{"formula": "CF₄ on a Si(100)-(2×1) slab whose dimers each hold one NH₂ and one H, with all NH₂ on the same side of the row", "case": "associative (non-dissociative) adsorption at 0.85 nm⁻²", "xc": "r²SCAN+rVV10", "min. nonbonded d(F···H), F in adsorbate, H in surface [angstrom]": 2.56, "largest C-F bond length change upon adsorption [angstrom]": -0.003}